Computed values

HSE06 on r²SCAN geometries predicts that an O atom (bonded to 1 In and 2 Ga; 3.73 Å from the defect) at an O vacancy holding two H (charge +2; as one H on metal and a hydroxyl; the missing O was bonded to 3 Ga; nearest metals Ga at 1.8 Å, Ga at 2.1 Å, Ga at 2.1 Å, Ga at 3.1 Å and Ga at 3.6 Å) in amorphous In-Ga oxide (In:Ga = 1:5) (remark: such values missed their lab check; a learned potential made the glass) has a quadrupole coupling C_Q of ¹⁷O of 6.19 MHz.

rev-vdW-DF2 gives the reaction CH3CH2OH* → CH3CH2O* + H* on Ru(0001) precovered with 2.0 CH2CHCHCH2 per nm² (1.02 nm² cell) (remark: not checked against measurements) a reaction energy (each species adsorbed separately) of -0.71 eV.

harmonic transition-state theory on optB88-vdW//rev-vdW-DF2 gives the reaction Cu(P(CH3)3)(acac)* → Cu(P(CH3)3)* + acac* on Al-terminated θ-CuAl2(001) precovered with 10.9 Al per nm² (1.83 nm² cell, acac: acetylacetonate) (remark: the same calculation in rev-vdW-DF2 missed its lab check on clean surfaces' barriers; the surface itself rearranges; the layer rearranges into a higher form than its reference, and a lower one may exist; the saddle has no imaginary mode on a rigid slab; an earlier saddle may be higher) a log10 of the backward rate constant in s⁻¹ (300 °C, per site at unit coverages) of 0.6.

r²SCAN predicts that a vacancy on the Zr sublattice in tetragonal ZrSiO4 (No. 141) (spin state with total moment 1 μB for defect charge -3 and 0 μB for defect charge -4) (remark: one charge is never the lowest (negative U); this method missed its lab check) has a transition level above valence band (-3/-4) of 1.19 eV and a transition level below conduction band (-3/-4) of 4.05 eV.

r²SCAN gives an O atom (bonded to 3 In; 2.85 Å from the defect) at an O vacancy holding one H (charge +1; as H on metal; the missing O was bonded to 4 In; nearest metals In at 1.9 Å, In at 2.2 Å, In at 2.2 Å, In at 2.7 Å and In at 3.4 Å) in amorphous-phase In2O3 (remark: such values missed their lab check; a learned potential made the glass; the sign means little, as η is near 1) a quadrupole coupling C_Q of ¹⁷O of 4.48 MHz and a field-gradient asymmetry η of 0.91.

ωB97M-V//ωB97X-D3(BJ) gives the gas-phase ligand exchange Rh(C2H5)2Cl + Zn(C2H5)2 → Rh(C2H5)3 + Zn(C2H5)Cl (remark: not checked against measurements) a reaction enthalpy at 298 K of -50.6 kJ/mol, a Gibbs energy of reaction at 100 °C and 1 bar of -46.7 kJ/mol, a Gibbs energy of reaction at 200 °C and 1 bar of -45.9 kJ/mol, a Gibbs energy of reaction at 300 °C and 1 bar of -45.1 kJ/mol and a Gibbs energy of reaction at 400 °C and 1 bar of -44.3 kJ/mol.

PBEsol on r²SCAN geometries predicts that vacancy-mediated migration of Si in trigonal Ni2Al3 (No. 164) (Al-site substitutional–vacancy pair, vacancy also on the Al site) (remark: the same calculation in r2SCAN missed its lab check) has an activation energy of diffusion at a fixed vacancy concentration of 0.89 eV.

HSE06 predicts that Hf-site Ta complexed with N at an interstitial site in monoclinic HfO2 (No. 14) (+1 charge state, S = 1/2, symmetry close to C1) (remark: this charge is never the stable one) has a net spin on all the Hf atoms of 0.02 electrons, a net spin on all the N atoms of 0.54 electrons, a net spin on all the O atoms of 0.46 electrons and a net spin on all the Ta atoms of -0.02 electrons.

RPBE//r²SCAN+rVV10 predicts that the etch step PF3(g) → F (on 1 Si) + PF2 (on 1 N and 1 Si) (PF3 breaking its P-F bond) on bare β-Si3N4(0001) (1.50 nm² cell) (remark: not checked against measurements; a barrierless path may exist; the path starts from an adduct; the saddle covers only a later part of the step; the saddle covers only part of the step; the surface is metastable, as it has a lower form) has a reverse barrier of 2.76 eV.

HSE06 predicts that Mo on Ti's site in rutile TiO2 (P42/mnm) (charge 0, spin 1, about C2h symmetry, nucleus: O with 2 Ti at 1.96 to 2.00 Å and 1 Mo at 1.97 Å, 1.97 Å from the atom with the most spin, mean of 2 alike) has an isotropic ¹⁷O hyperfine coupling a of 2.42 MHz, an axial ¹⁷O hyperfine coupling b (A∥ = a + 2b) of -3.46 MHz, a quadrupole coupling eQVzz/h of ¹⁷O of -1.33 MHz, a field-gradient asymmetry η of 0.59, a net spin on the atom (in its Voronoi cell) of 0.033 electrons and a net s spin on the atom (in its PAW sphere) of -0.001 electrons.

DD-r²SCAN predicts that Fe on Si's site in 3C-SiC (F-43m) (net spin 3 μB at charge +1 and 4 μB at charge 0) has a mass-weighted displacement ΔQ between the charge states (+1/0) of 0.72 amu^½ Å and a largest displacement of an atom between the charge states (+1/0) of 0.05 Å.

r²SCAN+rVV10 predicts that a gain peak (mostly the C-C stretch of CH3 bonded to C) in the infrared difference spectrum (after less before, reacting groups only, field normal to the surface, 20 cm-1 line width) of the step O-H* + Ru(EtCp)(dmpd) → O-Ru(dmpd)* + EtCpH (dmpd = 2,4-dimethylpentadienyl) on α-cristobalite SiO2(101) with 4.9 single silanols per nm² (1.6 nm² cell) (remark: not checked against measurements; the product may have lower forms) has an infrared intensity gained (per cell, as that of one line of the same height) of 1.0 km/mol.

ωB97M(2) with measured sublimation enthalpies and rev-vdW-DF2's formation energy of the solid predicts that the reaction Ni(EtCp)2(g) + 2 SiH4(g) → NiSi2(s) + 2 cyclo[C(CHCH3)CHCHCHCH](g) + 5 H2(g) (remark: the same calculation in ωB97M-V missed its lab check) has a reaction enthalpy at 298 K of 1.07 eV.

RPBE//rev-vdW-DF2 predicts that an adsorbed H atom on the Si-terminated tetragonal WSi2(112) surface precovered with 9.6 Si atoms/nm² (surface cell area 1.24 nm²) (remark: the same calculation in rev-vdW-DF2 missed its lab check on clean surfaces; the surface itself rearranges) has a formation energy (against H2(g)) of -0.40 eV and a change in adsorption energy from the clean surface (positive if weaker) of 0.12 eV.

RPBE + transition-state theory with r²SCAN vibrations gives tetragonal MoSi2 (No. 139) (0.2 atomic percent excess silicon) (remark: the same calculation in r2SCAN missed its lab check on diffusion in compounds; a lower path may exist; may not be converged with the cell's size) a Arrhenius activation energy at 300 °C of the net-transport (not tracer) diffusivity of whole formula units (along c) of 6.11 eV, a log10 of the net-transport (not tracer) diffusivity of whole formula units in cm²/s at 100 °C (along c) of -84.3, a log10 of the net-transport (not tracer) diffusivity of whole formula units in cm²/s at 300 °C (along c) of -55.4 and a log10 of the net-transport (not tracer) diffusivity of whole formula units in cm²/s at 400 °C (along c) of -47.5.

r²SCAN+rVV10 gives wurtzite GaN with 25% Sr and 25% Si on the cation sublattice (fully relaxed, single Ga24Sr12Si12N48 SQS, single domain) (remark: not checked against measurements; functionals disagree widely) a piezoelectric constant e33 of 0.36 C/m².

LDA predicts that polar orthorhombic HfO2 (space group Pca2_1) with 9.38% of the cations replaced by Y and 9.38% by V (fully relaxed at zero stress, one Hf26Y3V3O64 special quasirandom structure, uniform switching path that exchanges the polar and spacer layers) (remark: not checked against measurements) has an energy of the reversed state relative to the start, with the dopants left in place of 8.2 meV per formula unit and a spontaneous polarization (half the charge switched along c) of 51.2 μC/cm².

r²SCAN predicts that interstitial He in HfN (Fm-3m) (under 1 bar of He, if no compound forms) (remark: not checked against measurements) has a log10 of the solubility in He atoms per host atom (100 °C) of -66.3, a log10 of the solubility in He atoms per host atom (400 °C) of -39.7 and a log10 of the solubility in He atoms per host atom (800 °C) of -27.4.

DD-PBE0 on HSE06 geometries predicts that Al-site Ca in α-Al2O3 (charge +1, spin 1, about C1 symmetry, nucleus: Al with 6 O at 1.85 to 1.97 Å, 1.87 Å from the atom with the most spin) (remark: the isotropic part lacks core polarization) has an isotropic ²⁷Al hyperfine coupling a of -6.19 MHz and an axial ²⁷Al hyperfine coupling b (A∥ = a + 2b) of 0.36 MHz.

HSE06 gives Na on Mg's site next to a vacancy of O in MgO (Fm-3m) (charge 0, spin 1/2, about C4v symmetry, nucleus: Mg with 5 O at 2.03 to 2.09 Å, with the most spin) (remark: the isotropic part lacks core polarization) a principal ²⁵Mg hyperfine value (smallest in size) of -14.3 MHz, a principal ²⁵Mg hyperfine value (middle in size) of -14.3 MHz and a principal ²⁵Mg hyperfine value (largest in size) of -19.6 MHz.

rev-vdW-DF2 predicts that the surface reaction NH3_ads → NH2_ads + H_ads on Ir(111) with 9.7 × 10¹⁴ cm⁻² of preadsorbed O (surface cell area 1.03 nm²) (remark: this method missed its lab check on clean surfaces' barriers; the barrier may be too high, as the path starts above the reactants' lowest state; the layer rearranges into a higher form than its reference, and a lower one may exist; the search may have missed a lower arrangement of the layer) has an energy of the transition state relative to the gas-phase reactant of 0.69 eV and an energy of the transition state less that on the clean surface, both relative to the gas of 0.67 eV.

r²SCAN gives missing O atom with H added, near the boundary of amorphous HfO2 on amorphous InGaZnO4 (1.9 Å from interface 1 on the amorphous HfO2 side) (remark: one site in one model; includes a wider rearrangement of the stack; a lower structure may be missing; the passivant doesn't stay bonded at the defect; not checked against measurements) a binding energy (positive if bound) relative to interstitial H 5.6 Å into the amorphous HfO2 (Fermi level at the VBM of amorphous InGaZnO4) of 0.36 eV and a binding energy (positive if bound) relative to interstitial H 5.6 Å into the amorphous HfO2 (Fermi level at the CBM of amorphous InGaZnO4) of 0.36 eV.

harmonic transition-state theory on optB88-vdW//rev-vdW-DF2 gives SiI2N(CH3)2* → N(CH3)2* + SiI2* on the Sc/Si-terminated ScSi(010) surface (lattice parameters c < a < b) (remark: the same calculation in rev-vdW-DF2 missed its lab check on barriers; a reactant or product has no intact minimum; further bonds break past the saddle) a log10 of the forward rate constant in s⁻¹ (200 °C) of 5.8, a log10 of the forward rate constant in s⁻¹ (300 °C) of 7.2 and a log10 of the forward rate constant in s⁻¹ (400 °C) of 8.1.

transition-state theory on r²SCAN+rVV10 gives one CO2 molecule in amorphous TiSi2O6 (remark: not checked against measurements; a learned potential made the glass; may hold only below about 10^3 Pa; for the intact gas, which may also react with the glass; uncertain by an order of magnitude or more; a real film may be far more permeable; in some cells counted from a lower form of the glass) a log10 of the permeability in mol/(m s Pa) (dilute gas, 25 °C, median over 5 cells) of -30.7.